{"compound": "Fr4P2Zn", "space_group": "No. 166", "method": "r²SCAN+rVV10 shifted to the HSE06 gap", "static refractive index n(0)": 2.36, "high-frequency dielectric constant": 5.58, "optical constant n at 589 nm": 2.96, "long-wavelength birefringence": 0.192, "optical anisotropy Δn (589 nm)": 0.131, "photon energy at which the direct absorption coefficient reaches 1 μm⁻¹ [eV]": 2.12}
{"compound": "NiGaTe", "space_group": "R-3m", "method": "r²SCAN+rVV10", "volume [Å3/atom]": 19.2}